Task: estimate the r²SCAN result for Ca6IrZn2 (space group P2_1/c, #14).
Answer: electrons per atom (filled shells, Ir 5d) 8.9, band centre from the Fermi level (filled shells, Ir 5d) -2.11 eV, electrons per atom (filled shells, Zn 3d) 10 and band centre from the Fermi level (filled shells, Zn 3d) -7.34 eV

Task: estimate the r²SCAN result for Rb3Ag2PdF9 (space group P-3m1, #164).
Answer: electrons per atom (filled shells, Rb 4p) 6.0, band centre from the Fermi level (filled shells, Rb 4p) -9.69 eV, electrons per atom (filled shells, Ag 4d) 9.6, band centre from the Fermi level (filled shells, Ag 4d) -2.37 eV, electrons per atom (filled shells, Pd 4d) 8.0 and band centre from the Fermi level (filled shells, Pd 4d) -3.42 eV

Task: estimate the r²SCAN result for Ti7WN8 (space group Fm-3m, #225).
Answer: electrons per atom (filled shells, Ti 3d) 2.5, band centre from the Fermi level (filled shells, Ti 3d) -4.14 eV, electrons per atom (filled shells, W 5d) 4.2, band centre from the Fermi level (filled shells, W 5d) -4.47 eV, electrons per atom (filled shells, N 2p) 4.2 and band centre from the Fermi level (filled shells, N 2p) -5.84 eV

Task: estimate the r²SCAN+rVV10 result for Na2Ga2GeSe6 (space group Fdd2, #43).
Answer: electrons per atom (filled shells, Ga 4s) 1.0, band centre from the valence band top (filled shells, Ga 4s) -6.74 eV, electrons per atom (filled shells, Ga 4p) 1.8, electrons per atom (filled shells, Ge 4s) 1.3, band centre from the valence band top (filled shells, Ge 4s) -9.30 eV and electrons per atom (filled shells, Ge 4p) 2.2

Task: estimate the r²SCAN+U+rVV10 result for MgCo(OH)2Cl2 (space group P3m1).
Answer: electrons per atom (filled shells, Cl 3p) 5.7 and band centre from the valence band top (filled shells, Cl 3p) -2.28 eV

Q: What does r²SCAN give for La6PtAu2N (space group P21/c)?
A: The electrons per atom (filled shells, Au 5d) is 9.5, the band centre from the Fermi level (filled shells, Au 5d) is -4.97 eV, the electrons per atom (filled shells, N 2p) is 3.9 and the band centre from the Fermi level (filled shells, N 2p) is -3.07 eV.

Task: estimate the r²SCAN result for Ta2FeGa3 (space group P6_3/mmc, #194).
Answer: electrons per atom (filled shells, Ta 5d) 4.1, band centre from the Fermi level (filled shells, Ta 5d) -2.34 eV, electrons per atom (filled shells, Fe 3d) 6.8, band centre from the Fermi level (filled shells, Fe 3d) -2.43 eV, electrons per atom (filled shells, Ga 4s) 0.9 and band centre from the Fermi level (filled shells, Ga 4s) -8.07 eV

Task: estimate the r²SCAN result for Ca4Pt4Si3 (space group C2/c, #15).
Answer: electrons per atom (filled shells, Pt 5d) 9.2, band centre from the Fermi level (filled shells, Pt 5d) -3.90 eV, electrons per atom (filled shells, Si 3p) 3.4 and band centre from the Fermi level (filled shells, Si 3p) -3.49 eV

Task: estimate the r²SCAN result for La2GaSi3 (space group Imm2).
Answer: electrons per atom (filled shells, La 5d) 2.2, band centre from the Fermi level (filled shells, La 5d) -2.61 eV, electrons per atom (filled shells, La 4f) 0.2, band centre from the Fermi level (filled shells, La 4f) -1.80 eV, electrons per atom (filled shells, Ga 4s) 1.0 and band centre from the Fermi level (filled shells, Ga 4s) -7.59 eV

Q: What does r²SCAN give for CrFe2GaC (space group P4/mmm, #123)?
A: The electrons per atom (filled shells, Ga 4p) is 2.5, the band centre from the Fermi level (filled shells, Ga 4p) is -3.64 eV, the electrons per atom (filled shells, C 2p) is 3.4 and the band centre from the Fermi level (filled shells, C 2p) is -5.38 eV.

Task: estimate the r²SCAN result for BaPd3Ge2 (space group P6/mmm, #191).
Answer: electrons per atom (filled shells, Ge 4p) 3.0 and band centre from the Fermi level (filled shells, Ge 4p) -3.57 eV

Task: estimate the r²SCAN+U result for BiMnGaO5 (space group Pbam, #55).
Answer: electrons per atom (filled shells, Bi 6s) 1.8, band centre from the valence band top (filled shells, Bi 6s) -8.22 eV, electrons per atom (filled shells, Bi 6p) 1.2, band centre from the valence band top (filled shells, Bi 6p) -4.24 eV, electrons per atom (filled shells, Mn 3d) 4.8 and band centre from the valence band top (filled shells, Mn 3d) -4.67 eV

Q: What does r²SCAN give for UFe2Al10 (space group Cmcm, #63)?
A: The electrons per atom (filled shells, Al 3p) is 2.1 and the band centre from the Fermi level (filled shells, Al 3p) is -4.01 eV.

Task: estimate the r²SCAN result for Y2Pt2Ag (space group P4/mbm, #127).
Answer: electrons per atom (filled shells, Y 4d) 2.0, band centre from the Fermi level (filled shells, Y 4d) -3.03 eV, electrons per atom (filled shells, Pt 5d) 9.1, band centre from the Fermi level (filled shells, Pt 5d) -3.44 eV, electrons per atom (filled shells, Ag 4d) 9.8 and band centre from the Fermi level (filled shells, Ag 4d) -4.80 eV

Q: What does r²SCAN+rVV10 give for C10H10FeN4O10 (space group P-1)?
A: The electrons per atom (filled shells, Fe 3d) is 6.2, the band centre from the valence band top (filled shells, Fe 3d) is -2.91 eV, the electrons per atom (filled shells, C 2p) is 1.8, the band centre from the valence band top (filled shells, C 2p) is -7.39 eV, the electrons per atom (filled shells, O 2p) is 4.5 and the band centre from the valence band top (filled shells, O 2p) is -6.08 eV.

Q: What does r²SCAN give for Sr2AuIn6 (space group P-3m1)?
A: The electrons per atom (filled shells, Au 5d) is 9.6, the band centre from the Fermi level (filled shells, Au 5d) is -4.76 eV, the electrons per atom (filled shells, In 5s) is 1.3, the band centre from the Fermi level (filled shells, In 5s) is -5.25 eV, the electrons per atom (filled shells, In 5p) is 2.2 and the band centre from the Fermi level (filled shells, In 5p) is -2.72 eV.

Task: estimate the r²SCAN result for HfNb3Co8 (space group P3m1, #156).
Answer: electrons per atom (filled shells, Hf 5d) 3.2, band centre from the Fermi level (filled shells, Hf 5d) -2.80 eV, electrons per atom (filled shells, Nb 4d) 4.4, band centre from the Fermi level (filled shells, Nb 4d) -2.36 eV, electrons per atom (filled shells, Co 3d) 7.7 and band centre from the Fermi level (filled shells, Co 3d) -2.69 eV

Task: estimate the r²SCAN result for BaCd(SO4)2 (space group C2/m).
Answer: electrons per atom (filled shells, Ba 5p) 6.0, band centre from the valence band top (filled shells, Ba 5p) -10.46 eV, electrons per atom (filled shells, Cd 4d) 10, band centre from the valence band top (filled shells, Cd 4d) -5.77 eV, electrons per atom (filled shells, S 3p) 1.2 and band centre from the valence band top (filled shells, S 3p) -5.95 eV

Task: estimate the r²SCAN result for Sc5Ru4Al (space group P4/mmm, #123).
Answer: electrons per atom (filled shells, Sc 3d) 1.8, band centre from the Fermi level (filled shells, Sc 3d) -1.80 eV, electrons per atom (filled shells, Ru 4d) 7.5, band centre from the Fermi level (filled shells, Ru 4d) -1.73 eV, electrons per atom (filled shells, Al 3p) 2.4 and band centre from the Fermi level (filled shells, Al 3p) -2.25 eV

Task: estimate the r²SCAN+U result for Ba2Sr6Cu3Co5O24 (space group P2).
Answer: electrons per atom (filled shells, Ba 5p) 5.9, band centre from the Fermi level (filled shells, Ba 5p) -9.83 eV, electrons per atom (filled shells, Cu 3d) 8.9, band centre from the Fermi level (filled shells, Cu 3d) -3.32 eV, electrons per atom (filled shells, Co 3d) 6.8 and band centre from the Fermi level (filled shells, Co 3d) -4.95 eV

Task: estimate the r²SCAN+rVV10 result for C7H13N3O3 (space group P21).
Answer: electrons per atom (filled shells, N 2p) 3.4 and band centre from the valence band top (filled shells, N 2p) -6.27 eV

Q: What does r²SCAN+rVV10 give for KTl3U2S6 (space group C2/m, #12)?
A: The electrons per atom (filled shells, U 5f) is 2.9, the band centre from the valence band top (filled shells, U 5f) is -1.01 eV, the electrons per atom (filled shells, S 3p) is 4.5 and the band centre from the valence band top (filled shells, S 3p) is -2.94 eV.

Task: estimate the r²SCAN result for SrSnGe (space group P3m1, #156).
Answer: electrons per atom (filled shells, Sn 5s) 1.5, band centre from the Fermi level (filled shells, Sn 5s) -7.96 eV, electrons per atom (filled shells, Sn 5p) 2.9, band centre from the Fermi level (filled shells, Sn 5p) -3.25 eV, electrons per atom (filled shells, Ge 4s) 1.5 and band centre from the Fermi level (filled shells, Ge 4s) -9.07 eV

Q: What does r²SCAN give for Nb4V2C3P3 (space group C2/c, #15)?
A: The electrons per atom (filled shells, Nb 4d) is 4.1, the electrons per atom (filled shells, V 3d) is 3.9, the band centre from the Fermi level (filled shells, V 3d) is -2.94 eV, the electrons per atom (filled shells, C 2p) is 3.2, the band centre from the Fermi level (filled shells, C 2p) is -4.68 eV and the electrons per atom (filled shells, P 3p) is 3.6.

Task: estimate the r²SCAN result for NiPd4 (space group I4/mmm, #139).
Answer: electrons per atom (filled shells, Ni 3d) 8.7, band centre from the Fermi level (filled shells, Ni 3d) -2.18 eV, electrons per atom (filled shells, Pd 4d) 9.3 and band centre from the Fermi level (filled shells, Pd 4d) -2.68 eV

Q: What does r²SCAN+rVV10 give for C13H12CuN2O8 (space group P-1, #2)?
A: The electrons per atom (filled shells, C 2p) is 2.5, the band centre from the valence band top (filled shells, C 2p) is -5.47 eV, the electrons per atom (filled shells, O 2p) is 4.8 and the band centre from the valence band top (filled shells, O 2p) is -3.83 eV.

Q: What does r²SCAN give for Sc2Ti2GeSi (space group P4mm, #99)?
A: The electrons per atom (filled shells, Ge 4p) is 3.4, the band centre from the Fermi level (filled shells, Ge 4p) is -2.58 eV, the electrons per atom (filled shells, Si 3p) is 3.4 and the band centre from the Fermi level (filled shells, Si 3p) is -2.58 eV.

Q: What does r²SCAN+U give for V3O4F2 (space group P21)?
A: The electrons per atom (filled shells, V 3d) is 3.0, the band centre from the valence band top (filled shells, V 3d) is -3.01 eV, the electrons per atom (filled shells, O 2p) is 4.9, the band centre from the valence band top (filled shells, O 2p) is -4.48 eV, the electrons per atom (filled shells, F 2p) is 5.6 and the band centre from the valence band top (filled shells, F 2p) is -6.55 eV.

Q: What does r²SCAN give for RaTc2P2 (space group I4/mmm, #139)?
A: The electrons per atom (filled shells, Tc 4d) is 6.4, the band centre from the Fermi level (filled shells, Tc 4d) is -2.37 eV, the electrons per atom (filled shells, P 3p) is 3.8 and the band centre from the Fermi level (filled shells, P 3p) is -3.95 eV.

Task: estimate the r²SCAN result for Zr4CP2N (space group P-3m1, #164).
Answer: electrons per atom (filled shells, N 2p) 4.1 and band centre from the Fermi level (filled shells, N 2p) -4.86 eV

Q: What does r²SCAN+U give for FeV3(PO4)6 (space group R3, #146)?
A: The electrons per atom (filled shells, O 2p) is 4.9 and the band centre from the valence band top (filled shells, O 2p) is -3.09 eV.

Task: estimate the r²SCAN result for Ta4NiAs (space group I422).
Answer: electrons per atom (filled shells, As 4p) 3.6 and band centre from the Fermi level (filled shells, As 4p) -5.69 eV